DFT results

At the DFT-LDA level, ordered AlP₀.₅As₀.₅ in R-3m shows a calculated E_gap of 0.00 eV.
According to GW (G₀W₀@PBE), TiSiC₂ in R3m (+0.75% biaxial strain in the (0001) plane) has a calculated E_gap of 1.81 eV.
At the GW (G₀W₀@LDA) level, indium phosphide (-1.5% uniaxial strain along [001]) shows a calculated E_gap of 1.21 eV. Measurements on unstrained InP (sphalerite, F-43m) find a band gap of 1.35 eV (at Γ).
According to GFN1-xTB (tight binding), ordered Si₀.₅Ge₀.₅ in P-6m2 has a calculated E_gap of 0.26 eV. When Si0.5Ge0.5 (alloy, amorphous) is measured, the optical gap is 1.45 eV (film, hydrogenated a-Si,Ge:H, about 50 at.% Ge, glow discharge, Tauc plot).